Crystal & System & Method & Remark & Formation energy at the most stable site in charge state 0 [eV] \\
\hline
O vacancy in amorphous In–Ga–Zn–O with a cation ratio In:Ga:Zn of 1:2:1 & 171-atom model no. 3, EF = E_CBM, chemical potential from ½O2 & HSE & a learned potential made the glass; not checked against measurements & 2.59 \\